DFT results

DFT (r2SCAN) predicts that an unsupported nanowire of diameter 1.7 nm with its axis along [100], made of TaP (I41md, no. 109) (48 atoms/cell, cell formula Ta24P24, 300 K, I ∥ wire axis, site-projected within atomic spheres) (remark: magnetic here, unlike the bulk, perhaps spuriously) has a fraction of the ballistic conductance carried by undercoordinated atoms of 67.0 %.
DFT (r2SCAN) predicts that a free-standing 0.62 nm thick (110) film of CoSi (P213) (12 atomic layers, both faces Si-terminated and cut 0.58 Å above the next Co/Si layer, with 3.7 Cl atoms/nm² adsorbed in an ordered layer on the top face, 300 K, current along [001], by projection on atomic spheres) (remark: magnetic here, unlike the bulk, perhaps spuriously; functionals differ widely on its moments; very sensitive to the Fermi level) has a G_layer/G_total (ballistic, layer 12 from the top, Si) of 1.7 %.
DFT (r2SCAN) gives an unsupported (111) film with a thickness of 0.39 nm, made of HfN (Fm-3m, no. 225) (3 atomic layers thick, Hf-terminated top and bottom, current in the [10-1] direction at 300 K, site-projected within atomic spheres) (remark: magnetic here, unlike the bulk, perhaps spuriously) a G_layer/G_total (ballistic, layer 1 from the top, Hf) of 47.7 % and a G_layer/G_total (ballistic, layer 2 from the top, N) of 4.7 %.
DFT (r2SCAN) predicts that an unsupported (111) film with a thickness of 2.4 nm, made of ScAl2 (Fd-3m, no. 227) (21-atomic-layer slab, Al-terminated on both sides, unrelaxed spacing of 1.64 Å to the subsurface Sc layer, T = 300 K, transport along [10-1], projected onto atomic spheres) has a G_layer/G_total (ballistic, layer 1 from the top, Al) of 2.9 %, a G_layer/G_total (ballistic, layer 2 from the top, Sc) of 8.1 %, a G_layer/G_total (ballistic, layer 3 from the top, Al) of 0.6 %, a G_layer/G_total (ballistic, layer 4 from the top, Sc) of 8.9 %, a G_layer/G_total (ballistic, layer 5 from the top, Al) of 2.0 % and a G_layer/G_total (ballistic, layer 6 from the top, Sc) of 7.6 %.
DFT (r2SCAN) gives a free-standing 0.79 nm diameter [10-10] nanowire of Al3Ir (P63/mmc) (24 atoms per repeat, as Al18Ir6, 300 K, current along the wire, by projection on atomic spheres) a fraction of the ballistic conductance carried by undercoordinated atoms of 97.0 %.
DFT (r2SCAN) predicts that a free-standing 1.14 nm thick (110) film of Cu (Fm-3m) (9 atomic layers, with 5.5 F atoms/nm² adsorbed in an ordered layer on the top face, 300 K, current along [1-10], by projection on atomic spheres) has a fraction of the ballistic conductance carried by layer 6 from the top of 11.2 %, a fraction of the ballistic conductance carried by layer 7 from the top of 11.0 %, a fraction of the ballistic conductance carried by layer 8 from the top of 11.4 % and a fraction of the ballistic conductance carried by layer 9 from the top of 10.6 %.
DFT (r2SCAN) predicts that an unsupported (010) film with a thickness of 2.43 nm, made of HfSi2 (Cmcm, no. 63) (16-atomic-layer slab, Si-terminated on both sides, unrelaxed spacing of 2.10 Å to the subsurface Hf layer, T = 300 K, transport along [001], projected onto atomic spheres) has a G_layer/G_total (ballistic, layer 7 from the top, Hf) of 7.0 % and a G_layer/G_total (ballistic, layer 8 from the top, Si) of 1.6 %.
DFT (r2SCAN) predicts that an unsupported (100) film with a thickness of 0.66 nm, made of TaN (Fm-3m, no. 225) (3-layer slab at 300 K, current in the [011] direction, from site projections within atomic spheres) has a fraction of the ballistic conductance carried by layer 1 from the top (Ta/N) of 34.5 % and a fraction of the ballistic conductance carried by layer 2 from the top (Ta/N) of 30.9 %.